First-principles data

Pb3GeO8 (P2) was studied in HSE06 hybrid DFT, where its calculated electronic band gap equals 0.6 eV.
Within DFT (PBEsol), K2TeI2Br2 (P42/mnm) (remark: doubtful) is found to have a hole effective mass (harmonic mean over directions) of 2.675 m_0.
Within OFR2, Mo3MnSe8 (R-3m) is found to have a net magnetization of 0.2 Bohr magnetons per atom.
Within AM05, ZnMgSSe (R3m) (-1% isotropic strain within the (10-10) plane) is found to have a volume of 23 A^3/atom.